{"formula": "near-interface N_O in an a-HfO2/a-In2O3 stack", "case": "0.6 Å into the a-In2O3 from interface 1", "xc": "HSE06 hybrid DFT", "remark": "one site in one model; one charge is only metastable; the glass itself may hold the carrier; includes a wider rearrangement of the stack; this method missed its lab check", "transition level above valence band of amorphous In2O3 (+4/+3) [eV]": 2.36, "transition level above valence band of amorphous In2O3 (+2/+1) [eV]": 2.49, "transition level above valence band of amorphous In2O3 (+2/-1) [eV]": 2.26, "transition level above valence band of amorphous In2O3 (+1/0) [eV]": 2.08}